Simulation summary

## GaTlTe$_2$ (No. 156)
HSE06 hybrid DFT results
calculated lowest direct bandgap: 0.326 eV

## Sr2SnO2SeS (Cm), +0.5% biaxial strain in the (100) plane
PET-OMAD-S (machine-learned potential) results
volume: 20.5 Å³ per atom

## rhombohedral BiO12Sc6Y (R-3, rhombohedral)
HSE06 hybrid DFT results
ΔH$_f$: -3.27 eV atom⁻¹

## Ca3STe2 (I4/mmm)
r2SCAN meta-GGA results
m$_h$* (harmonic average over directions): 0.370 m_0